With r2SCAN+rVV10, we obtain for a random alloy of Mg0.625Ag0.375Te (P63mc) an average Mg–Te nearest-neighbor distance of 2.78 angstrom and an average Ag–Te nearest-neighbor distance of 2.74 angstrom.
With r2SCAN with HSE06 band edges, we obtain for a sulfur-site vacancy (V$_\text{S}$) in Cu$_2$CdGeSe$_2$S$_2$ (#5) (defect formation energy minimized over growth conditions) (remark: further charges may be stable) a defect formation energy E^f for a mid-gap Fermi level of 1.34 eV.